DFT (r2SCAN) predicts that a (010)-oriented HgNaSe surface in C2/m (10.7 Å thick layer) has a calculated smallest direct gap of 1.906 eV.
DFT-PBEsol gives Ag substituting for Rh in Sr3Au2Rh2Ge4 in C2/m (1 in 6) a density of states within about 0.4 eV of the Fermi level of 0.497 states/eV per atom.